A sheet of CdCoBr4 was studied in DFT (LDA), where its electron work function equals 6.11 eV. Within DFT-PBEsol, the (001) facet of intermetallic TaW2 (space group No. 69) (13.5 Å thin film) is found to have an electron work function of 4.90 eV. Within DFT-PBEsol, the (100) facet of Mo2AsP (space group No. 31) (8.2 Å thin film) is found to have an electron work function of 4.44 eV. Within DFT (LDA), the (101) facet of niobium nickel silicide NbNiSi (space group No. 131) (13.2 Å thin film) is found to have an electron work function of 3.78 eV. Within DFT-PBE, the (100) facet of calcium zinc silicide CaZn2Si2 (space group No. 44) (4.1 Å thin film) is found to have an electron work function of 3.88 eV. The (100) facet of intermetallic FePtPd2Ni2 (space group No. 5) (6.5 Å thin film) was studied in DFT-PBEsol, where its electron work function equals 5.26 eV. A (010) film of TiSi (about 13 Å thick, with Zr for the outermost Ti) was studied in DFT-PBE, where its electron work function equals 3.19 eV. Within rev-vdW-DF2, the (100) facet of iron arsenide FeAs2 (space group No. 58) (7.9 Å thin film) (remark: doubtful) is found to have an electron work function of 4.87 eV. The (100) facet of manganese cobalt nickel phosphide Mn2CoNiP2 (space group No. 31) (3.4 Å thin film) was studied in DFT-PBEsol, where its electron work function equals 4.66 eV. Within DFT-PBEsol, the (110) facet of titanium vanadium silicide TiVSi4 (space group No. 22) (6.1 Å thin film) is found to have an electron work function of 4.27 eV. Within vdW-DF-C09, an atomically thin sheet of aluminum gallium magnesium sulfide AlGaMgS4 (space group No. 160) (layer number N = 1) (remark: doubtful) is found to have an electron work function of 7.18 eV. Within DFT-PBEsol, the (110) facet of B2 RhFe (8.4 Å thin film) is found to have an electron work function of 4.94 eV.